r2SCAN run on SnSi5 in I-4m2, under 1.5 GPa (remark: without LO-TO splitting) finished: ω_max(Γ) = 493 cm⁻¹
HSE06 run on Ba2ScTaO6 in C2/m finished: ΔHf = -3.36 eV per atom
r2SCAN run on Hf3TiCN3 in I4mm finished: intrinsic resistivity at 300 K = 20.5 μΩ·cm
r²SCAN+rVV10 run on La2CoNiO6 in R-3 finished: ΔHf = -2.60 eV per atom
HISS run on NbCr3C4 in Pm-3m finished: V/N = 9.7 Å^3/atom
rev-vdW-DF2 run on MoPtAl2 in P4/mmm, -3% biaxial strain in the (001) plane (remark: without LO-TO splitting) finished: ω_max(Γ) = 357 cm⁻¹
PBEsol run on Mg4Au4GaSn3 in P-43m, same cell size and shape as Mg4Au4Al3Ga finished: density of states within about 0.4 eV of the Fermi energy = 0.314 states/eV per atom
PBEsol run on Ti2FeIr2NiAl2 in P-4m2 finished: frequency of the lowest Γ-point optical mode (negative values denote imaginary frequencies) = 117.4 cm⁻¹